DFT results

reaction Ir(EtCp)* → Ir* + (EtCp)* on Ir(111)
functional: RPBE//rev-vdW-DF2
remark: the saddle has no imaginary mode on a rigid slab; DFT didn't follow the whole path
E_TS − E_IS, with the adsorbed reactant as initial state: 2.63 eV

Cu2O(100) with 5.6 bridging OH per nm² (a model of copper's native oxide), reaction O-H* + Ru(cymene)(chd) → O-Ru(cymene)(chd·H)* (Ru(cymene)(chd) = (1,3-cyclohexadiene)(p-cymene)ruthenium), 1.43 nm² cell
functional: optB88-vdW//r2SCAN+rVV10
remark: r2SCAN+rVV10 missed its lab check on barriers; a lower path may exist
TS energy relative to separated reactants: -0.05 eV

a-InGaZnO4 model prepared by cooling at 270 K/ps, O atom (bonded to 3 In and 1 Zn; 2.99 Å from the defect) at an O vacancy holding one H (charge -1; as H on metal; the missing O was bonded to 2 In, 1 Ga and 1 Zn; nearest metals Ga at 1.8 Å, Zn at 1.9 Å, In at 2.3 Å, In at 3.5 Å and In at 3.6 Å)
functional: HSE06 on r2SCAN geometries
remark: such values missed their lab check; a learned potential made the glass; metals trap two of the electrons, and in HSE06 such forms are almost never as stable as charge +1; includes a lasting rearrangement of the glass
C_Q(¹⁷O): 3.83 MHz

dried a-SiO2 slab with a free OH coverage of 1.4 nm⁻² and strained Si exposed at the surface, C atom (bonded to 3 H and Si; C-Si 1.85 Å) of intact adsorbed SiMe3(NHSiMe3), coverage 0.69 per nm²
functional: PBEsol ΔSCF on r2SCAN+rVV10 geometries
remark: not checked against measurements; one small patch, and a learned potential made the glass; the surface is metastable, as it has a lower form
core-level C 1s binding-energy shift (relative to C bonded to 3 H and Si in gaseous SiMe3(NHSiMe3)): 0.18 eV

4H-silicon carbide, Mn on the Si site (Mn_Si), on the quasi-cubic site of Si, net spin 3 μB at charge 0 and 4 μB at charge -1
functional: HSE
remark: from an extrapolated curve; such barriers missed their lab check, and real ones can be far lower
classical barrier for electron capture at charge state 0 (configuration-coordinate diagram): 0.98 eV
classical hole capture barrier at charge -1 from the configuration coordinate diagram: 1.18 eV

reaction W((CH3)3CN)2(N(CH3)2)2* → W((CH3)3CN)2(CH3NCH2)(N(CH3)2)* + H* on Si-terminated tetragonal WSi2(112)
functional: r2SCAN+rVV10//rev-vdW-DF2
remark: this method puts whole depositions too far uphill
ΔE of reaction with adsorbates at infinite separation: -0.51 eV

amorphous Al2O3 with 7.2×10¹⁴ OH/cm², bis(cyclopentadienyl)dihydridomolybdenum adsorbed on a full inhibitor layer of acetic acid (bound by AcOH + OH* → C2H3O2* + H2O; 5.4 per nm²), less one molecule per cell,, 1.11 nm² cell
functional: transition-state theory on rev-vdW-DF2//r2SCAN+rVV10
remark: not checked against measurements; one patch of a glass that a learned potential made; the reference layer relaxed to a lower form; the slab has a lower form; with estimated vibrations
E_a(molecular desorption, 250 °C) in the Arrhenius rate law: 0.56 eV
log10 k_des (k_des in s⁻¹) for desorption of the intact molecule at 150 °C: 10.4
log10 k_des (k_des in s⁻¹) for desorption of the intact molecule at 250 °C: 11.7
log10 k_des (k_des in s⁻¹) for desorption of the intact molecule at 350 °C: 12.5

polar o-HfO2 co-doped on the cation sublattice with Sc (12.5%) and Nb (12.5%), stress-free, one quasi-random Hf24Sc4Nb4O64 cell, uniform polarization reversal with the polar and spacer layers swapping roles
functional: LDA
remark: the same calculation in r2SCAN+rVV10 missed its lab check; real films switch at far lower fields
intrinsic coercive field from the maximum slope of the switching path, forward: 18.8 MV/cm
intrinsic coercive field for backward switching, from the steepest slope of the energy path: 18.1 MV/cm

cubic aluminum phosphide, B on the P site (B_P), charge -2, no free-carrier scattering
functional: r2SCAN + T-matrix and Boltzmann transport
remark: this method missed its lab check on dopants that give free carriers; the defect's scattering is probably a little low
number density of defects degrading the 300 K lattice thermal conductivity by 10%: 3.2e+19 cm⁻³
number density of defects degrading the 300 K lattice thermal conductivity by 50%: 5.5e+20 cm⁻³

Cl-substituted rutile SnO2(110) (initially bare, 3.1 O/nm² replaced, 2 Cl per O), 1.29 nm² cell
functional: r2SCAN+rVV10
remark: sensitive to the slab's thickness
number of broken back bonds per cell: 0.0

amorphous mixed oxide of indium, gallium and zinc in the atomic proportions 1:1:2, O atom (bonded to 1 In, 1 Ga and 2 Zn at 1.95 to 2.48 Å), defect-free, quenched sample 6
functional: HSE06 on r2SCAN geometries
remark: such values missed their lab check; a learned potential made the glass
C_Q(¹⁷O): -4.19 MHz

tetragonal (P42/nmc) HfO2 with uncompensated O vacancies on 1.56% of the O sites, stress-free, Hf32O63 cell
functional: r²SCAN
remark: not checked against measurements
pseudocubic short-axis length: 5.055 Å
intermediate pseudocubic lattice constant: 5.055 Å
longest cell edge in the pseudocubic setting: 5.196 Å